According to LDA, anatase TiO2 ((112) film at -0.5% biaxial strain, space group C2/c, the ideal anatase cell's axes a ≤ b, single domain at 0 K and fixed strain) (remark: the same calculation in r2SCAN+rVV10 missed its lab check) has an effective out-of-plane k value over ±1 MV/cm of 48.0, a through-thickness polarization induced by a 1 MV/cm field of 4.16 μC cm⁻² and an out-of-plane energy storage density at 1 MV/cm of 2.08 J/cm³.